| Crystal | Space group | Method | Result |
|---|---|---|---|
| K2SnGe2O7 | C2/c | G₀W₀@r2SCAN, before the exciton | calculated band gap by G0W0, before the exciton 5.54 eV |
| CsPdSn4 | I4/mcm | DFT-r2SCAN | calculated band gap 0.00 eV |
| copper tungsten sulfide | P-42c | DFT-r2SCAN | density 4.58 g/cm³; cohesive energy 4.49 eV/atom |
| WGdO3N | P1 | r2SCAN+rVV10 | volume 12.7 Å³ per atom |